First-principles data

[r2SCAN+D3(BJ)-ATM+SOC] BaSr₂Mg₃O₆ (C2, No. 5), +3% shear strain between [100] and [010]: calculated Eg^dir = 3.863 eV
[DFT-HSE06] ordered Cd₀.₅Mg₀.₃₇₅Zn₀.₁₂₅S₀.₂₅Te₀.₇₅ (Cm, No. 8), +3% shear strain between [010] and [100]: calculated Eg^dir = 1.767 eV
[PBE0] C11H6ClO3P (P-1), at 1.5 GPa: calculated Eg^dir = 4.034 eV
[M06-HF] RbK4CuAs2 (R-3m), on the lattice of RbK4CuSb2: calculated Eg^dir = 4.826 eV
[DFT-HSE06] YBiO₂Se (Cmcm, No. 63), +1.2% biaxial strain in the (100) plane: calculated Eg^dir = 2.708 eV, directional harmonic mean hole mass ⟨1/mh*⟩⁻¹ = 0.563 m_0, energy relative to the unstrained structure = 2.628 meV per atom, average in-plane stress (σxx + σyy)/2 (tensile > 0) = 1.939 GPa
[HSE12] Pb₂ScBiO₆ (R3̄, No. 148), +0.75% uniaxial strain along [0001]: calculated Eg^dir = 3.184 eV
[PBEsol+D3(BJ)] GaAl4P2As3 (I-4m2): calculated Eg^dir = 1.456 eV
[DFT-HSE06] Na2SnBrI3 (I4mm), at 6 GPa: calculated Eg^dir = 0.330 eV, directional harmonic mean hole mass ⟨1/mh*⟩⁻¹ = 0.034 m_0
[HSE06+D3(BJ)] ordered MoS₀.₅Se₁.₅ (Pmm2, No. 25): calculated Eg^dir = 1.361 eV
[DFT-PBEsol] CuAgB₂S₄ (I4̄, No. 82): calculated Eg^dir = 1.926 eV
[DFT (LDA)] KInCl₃ (R3̄, No. 148): calculated Eg^dir = 2.394 eV
[PBE0] Na₆AsPS₈ (Pm, No. 6): calculated Eg^dir = 4.191 eV
[SCAN] GaSiP (R3m, No. 160): calculated Eg^dir = 1.607 eV
[DFT-HSE06] Fr₄ZnP₂ (R3̄m, No. 166): calculated Eg^dir = 1.244 eV, directional harmonic mean hole mass ⟨1/mh*⟩⁻¹ = 1.033 m_0
[GW (G0W0 from PBE)] MgZnW2O8 (P2): calculated Eg^dir = 4.748 eV
[r2SCAN+D4] C₈H₉BrN₂O₃ (P1̄, No. 2): calculated Eg^dir = 3.553 eV
[DFT-HSE06] Mg₂PbO₄ (C2/m, No. 12): calculated Eg^dir = 3.028 eV, median optical transition energy E_med = 8.749 eV
[AM05] Na₂SiMoN₄ (I4̄, No. 82), +4.5% biaxial strain in the (001) plane: calculated Eg^dir = 2.511 eV
[M11] Bi₂Si₃O₉ (P6₃/m, No. 176), +1.2% uniaxial strain along [1-100]: calculated Eg^dir = 10.68 eV
[DFT-HSE06] Pb6SSeTe4 (Cm): calculated Eg^dir = 1.062 eV
[HISS] BaSrPb (P4/nmm, No. 129), on the lattice of BaCaPb: calculated Eg^dir = 0.395 eV, Hill shear modulus = 16.16 GPa, Young's modulus (Voigt–Reuss–Hill average) = 41.54 GPa, C11 = 56.81 GPa, C12 = 11.49 GPa, C13 = 24.46 GPa
[MS1] YBrClI (P-1), -0.5% uniaxial strain along [010]: calculated Eg^dir = 3.070 eV
[DFT-HSE06] NaHg₂InS₄ (Cm, No. 8): calculated Eg^dir = 1.355 eV, median optical transition energy E_med = 5.657 eV
[sX-LDA] C₂₃H₁₁F₅O₂S₂ (P1̄, No. 2), at 1 GPa: calculated Eg^dir = 1.736 eV